First-principles data

formula & case & functional & remark & local s spin magnetization inside the PAW sphere [electrons] & n$_p$↑ − n$_p$↓ within the atomic PAW sphere [electrons] \\
\hline
a-InGaZnO (In:Ga:Zn = 4:2:3) & O atom (neighbours Ga at 1.97 Å (which has 6 O), In at 2.10 Å (5 O), In at 2.11 Å (4 O); 3.18 Å from the defect) at an O vacancy with one H 3.1 Å away (charge 0; as H on metal; the missing O was bonded to 1 In, 1 Ga and 2 Zn; the metals nearest to the vacant site are Zn at 1.9 Å, In at 2.2 Å, In at 2.4 Å, Ga at 2.7 Å and Ga at 3.4 Å) & r2SCAN & a learned potential made the glass; it may ionize in a larger cell; this form is never the stable one in HSE06 & 0.007 & 0.048 \\